Simulation summary

orthorhombic scandium monosilicide (ScSi) (Pnma, #62) / r²SCAN-L / E_f -0.8 eV atom⁻¹
monoclinic vanadium(III) bromide (VBr3) (C2/m, #12) / rVV10 / E_f -1.2 eV atom⁻¹ [experiment: VBr3 (R-3): formation enthalpy -107 kcal/mol (298 K)]
monoclinic Sr2GaTe4 (strontium gallium telluride) (P2_1/m, #11) / GAM (remark: doubtful: it includes the strain energy of another functional's geometry) / E_f -0.8 eV atom⁻¹
trigonal BaSr2Ti3O9 (barium strontium titanium oxide) (P-3m1, #164) / SevenNet-0 (machine-learned potential) / E_f -3.2 eV atom⁻¹
trigonal CNb2Se2 (P-3m1, #164) / optB88-vdW / E_f -0.9 eV atom⁻¹
orthorhombic V-Cr-Zn compound V6Cr5Zn (Immm, #71) / PBEsol / E_f 0.0 eV atom⁻¹
tetragonal Pd-Mn compound PdMn (P4/mmm, #123) / PBEsol (remark: doubtful: the run may have ended in a false, metastable or unconverged electronic or spin state) / E_f -0.2 eV atom⁻¹
tetragonal TiNb4C4 (titanium niobium carbide) (I4/m, #87) / vdW-DF-C09 (remark: doubtful: it includes the strain energy of another functional's geometry) / E_f -0.7 eV atom⁻¹